Calculated properties

BInNP [R3m, #160], (11-20) face, t_film = 5.1 Å
functional: PBE
theoretical energy gap: 0.00 eV

α-quartz O2Si, (0001) face, t_film = 7.3 Å
functional: HSE06@PBE
electron affinity (EA): 4.34 eV
measured: O2Si (phase not stated): electron affinity = 0.9 eV

WGeSi [I4mm]
functional: rSCAN
N(E) within ~0.2 eV of EF: 0.111 states/eV per atom

4H-CSi, substitutional N on the C site (site 1 of 2), substitution level 1/16
functional: PBE
remark: doubtful
substitution energy: 0.18 eV

AlAs2In2Sb [Imm2, #44], (010) face, t_film = 8.6 Å
functional: PBE
electron affinity (EA): 3.74 eV

Ga3AlAs4 [P3m1]
functional: PET-OMat-S (machine-learned potential)
mean atomic volume: 23.7 Å³ per atom

In3NPAs [P3m1], neutral N vacancy, 24-atom cell, from the pure elements
functional: r2SCAN
defect formation enthalpy ΔHf: 0.28 eV

NbSSe3W [P3m1, #156], neutral W-on-Se antisite (site 2 of 3), 24-atom cell, chemical potentials of the pure elements
functional: PET-MAD-S 1.6 (machine-learned potential)
remark: doubtful: it includes the strain energy of another functional's geometry
defect formation enthalpy ΔHf: 4.78 eV

GaSb3Se4Te2, substitutional Br on the Se site (site 1 of 4) in a sheet, substitution level 1/8
functional: PBE
avg. dopant–NN distance: 2.447 Å

CoRuSi2 [P2_1, #4], (001) face, t_film = 9.1 Å
functional: SevenNet-l3i5 (machine-learned potential)
E_surf: 1.63 J/m2

2H-Te2W, two-dimensional (2D) nanosheet, 1L nanosheet
functional: r²SCAN+rVV10
remark: doubtful: it includes the strain energy of another functional's geometry
formation energy: 0.00 eV/atom

GaInSe2 [P-3m1, #164]
functional: PBE+D3(BJ)
elastic stiffness constant C13: 10.91 GPa
elastic stiffness constant C33: 36.09 GPa
elastic stiffness constant C44: 8.94 GPa

GaRhTh [P-62m, #189]
functional: PBEsol
mean atomic volume: 19.7 Å³ per atom

CrSb2 [Pnnm], (010) surface, 13.5 Å film
functional: PBEsol
work function Φ: 4.60 eV

Co4Ge3HfSiZr [Amm2, #38]
functional: PBE
mean atomic volume: 14.5 Å³ per atom

Ni3PtSi4 [Pm, #6]
functional: r2SCAN
length of lattice vector a: 5.219 Å
cell parameter along the b axis: 3.417 Å
length of lattice vector c: 5.707 Å